formula, symmetry, system, functional, remark, result
Zr2HfCN2, P3m1, -, LAK, -, electronic DOS in a window of about ±0.2 eV centered on the Fermi energy 0.277 states/eV per atom
Ru2Mo, Fd-3m, -, rev-vdW-DF2, -, electronic DOS in a window of about ±0.2 eV centered on the Fermi energy 1.392 states/eV per atom
AlAgCoAs, Pm, (001)-plane biaxial strain: -2.25%, PBEsol, -, electronic DOS in a window of about ±0.2 eV centered on the Fermi energy 0.544 states/eV per atom
NiRu2, P-3m1, -, vdW-DF-C09, -, electronic DOS in a window of about ±0.2 eV centered on the Fermi energy 1.421 states/eV per atom; average band velocity magnitude at E_F 3.643 10⁵ m/s
TiNiAl2, I4/mmm, +1.5% uniaxial strain along [001], r²SCAN, -, electronic DOS in a window of about ±0.2 eV centered on the Fermi energy 0.610 states/eV per atom; average band velocity magnitude at E_F 3.150 10⁵ m/s; spin polarization P close to the Fermi level 41.28 %; maximum local spin moment 1.160 Bohr magnetons
TiMg7, Fm-3m, -, WC, -, electronic DOS in a window of about ±0.2 eV centered on the Fermi energy 0.598 states/eV per atom; spin polarization P close to the Fermi level -41.64 %; maximum local spin moment 1.182 Bohr magnetons
ordered CdSe0.5Te0.5, R-3m, uniaxial [0001] strain of -1.2%, revPBE+D3(BJ), -, electronic DOS in a window of about ±0.2 eV centered on the Fermi energy 0.311 states/eV per atom; average band velocity magnitude at E_F 4.404 10⁵ m/s; strain energy 0.719 meV per atom; uniaxial stress (tension positive) -0.691 GPa
Hf3VC4, Pm-3m, -, r²SCAN, -, electronic DOS in a window of about ±0.2 eV centered on the Fermi energy 0.298 states/eV per atom; polycrystalline shear modulus in the Voigt-Reuss-Hill approximation 196.4 GPa; Young's modulus (Voigt–Reuss–Hill average) 470.2 GPa; single-crystal elastic constant C11 538.0 GPa; single-crystal elastic constant C12 119.2 GPa; single-crystal elastic constant C44 188.2 GPa
CaHgSn2, P4/mmm, -, PBE, -, electronic DOS in a window of about ±0.2 eV centered on the Fermi energy 0.519 states/eV per atom
WGeSi, Cmcm, -, WC, doubtful, electronic DOS in a window of about ±0.2 eV centered on the Fermi energy 0.153 states/eV per atom
post-perovskite IrCaO3, -, (001)-plane biaxial strain: -1%, RPBE, -, electronic DOS in a window of about ±0.2 eV centered on the Fermi energy 0.596 states/eV per atom; spin polarization P close to the Fermi level -8.36 %; maximum local spin moment 0.301 Bohr magnetons
NbHf2, P-3m1, under 2 GPa, PW91, -, electronic DOS in a window of about ±0.2 eV centered on the Fermi energy 0.935 states/eV per atom